Simulation summary

Within PBE+D3(BJ), NbWS3Se (P3m1) (-1% uniaxial strain along [11-20]) is found to have a volume per atom of 18 Å³/atom. Within rev-vdW-DF2, a sheet of ZnSiS3 is found to have an E_form of -0.5 eV per atom.